crystal  space group  case  functional  theoretical band gap Eg [eV]
CdCu3O6Sn2  P4mm, tetragonal  -  rev-vdW-DF2  0.00
BiVO4  C2  (100) surface, 9.5 Å film  r²SCAN  2.81